We ran PBEsol on MnAu2 (space group C2/m, monoclinic) and found that its magnetization M is 0.00 μ_B/atom. Experiment gives MnAu2 (tetragonal, I4/mmm) a saturation moment per atom of 1.16 μB (in a saturating field, field-induced ferromagnetic state, extrapolated to infinite field and 0 K, magnetization).
When VSeS (space group R-3m, rhombohedral) is calculated with r2SCAN+D3(BJ), the magnetization M is 0.32 μ_B/atom.
We ran MVS on YFe2Ge2 (space group I4/mmm, tetragonal) (+2.25% biaxial strain in the (001) plane, other dimensions held) and found that its magnetization M is 1.00 μ_B/atom.
We ran r2SCAN on hcp Fe (space group P63/mmc) (spins up-up-down) and found that its magnetization M is 0.71 μ_B/atom. As measured, Fe (Im-3m) has a saturation moment per atom of 2.218 μB.
When MnCoZn2 (space group I4/mmm, tetragonal) (at 9 GPa) is calculated with WC, the magnetization M is 1.04 μ_B/atom.
We ran optPBE-vdW on BaRhSeO6 (space group P312, trigonal) and found that its magnetization M is 0.11 μ_B/atom.
We ran r2SCAN on Ti2FeIr2CuGa2 (space group P-4m2, tetragonal) and found that its magnetization M is 0.18 μ_B/atom.
When Mn2AgAl3 (space group P4/mmm, tetragonal) (-3% uniaxial strain along [001]) is calculated with SCAN+rVV10, the magnetization M is 0.83 μ_B/atom.
When Pb2Cr3As2O2 (space group I-4m2, tetragonal) (-3% biaxial strain in the (001) plane) is calculated with LDA, the magnetization M is 0.35 μ_B/atom.
We ran mBEEF on MnFe3Pd3Ni (space group Pmm2, orthorhombic) and found that its magnetization M is 1.88 μ_B/atom.
When ZrTaFe7 (space group Cm, monoclinic) is calculated with SCAN+rVV10, the magnetization M is 1.57 μ_B/atom.
We ran HSE06 on Ba2FeTaO6 (space group P4/mmm) (remark: not the ground state) and found that its magnetization M is 0.50 μ_B/atom.
When SrIr2O6 (space group P-31m, trigonal) is calculated with PBEsol, the magnetization M is 0.14 μ_B/atom.
We ran PBEsol on CrWN2 (space group Cm, monoclinic) (-2.25% biaxial strain in the (001) plane, other dimensions held) and found that its magnetization M is 0.00 μ_B/atom.
When KRbNaHoF6 (space group P4/nmm, tetragonal) is calculated with HSE06, the magnetization M is 0.40 μ_B/atom.
When HoBi2O4I (space group P4/mmm) is calculated with DD-PBE0, the magnetization M is 0.50 μ_B/atom.